Simulation summary

The reaction Ta-O + H2 → Ta-H + H-O of one molecule with one Ta-O bond in amorphous Ta2O5 (at one 1.95 Å bond picked as typical, with the attacked Ta bonded to 6 O, and the leaving O to 2 Ta at an angle of 145° to the bond) was studied in PBE0-D3(BJ) on r²SCAN+rVV10 geometries (remark: a learned potential made the glass; reducing the cations instead may be far more favourable; the attacked bond doesn't fully break), where its calculated gap of the cell at Γ (in the product) equals 4.82 eV.

The reaction Si-O + H2O → Si-OH + H-O of one molecule with one Si-O bond in vitreous ZrSiO4 (single typical site, bond length 1.67 Å, target Si coordination: 4 O, leaving O coordination: 1 Si and 2 Zr, angles to the bond at O: 126°, 129°) was studied in PBE0-D3(BJ) on r²SCAN+rVV10 geometries (remark: a learned potential made the glass; the attacked bond doesn't fully break), where its calculated gap of the cell at Γ (at the transition state) equals 6.15 eV and its calculated gap of the cell at Γ (in the product) equals 6.14 eV.